First-principles data

| Compound | System | Method | Remark | Quadrupole coupling eQVzz/h of ⁷³Ge [MHz] | Net spin on the atom (in its Voronoi cell) [electrons] |
|---|---|---|---|---|---|
| tetragonal germanium(IV) oxide | arsenic replacing germanium next to arsenic replacing germanium, charge +1, spin 1/2, about C2v symmetry, nucleus: Ge with 6 O at 1.85 to 1.92 Å, 2.87 Å from the atom with the most spin | PBEsol on HSE06 geometries | this charge is never the stable one | 16.3 | 0.009 |